Simulation summary

Crystal & Space group & Functional & Remark & Result \\
\hline
SrCa3Au2Sb2 & P-4m2 & r2SCAN & - & effective mass of electrons 0.25 m₀ \\
Sn2AlTaO6 & R-3 & r2SCAN & doubtful & effective mass of electrons 0.55 m₀ \\
HgI$_2$Br & P1, #1 & rVV10 & - & effective mass of electrons 0.40 m₀ \\
Hf$_2$Mo$_2$CN$_3$ & P4/mmm, #123 & SevenNet-0 (machine-learned potential) & - & ΔH$_f$ -0.90 eV atom⁻¹ \\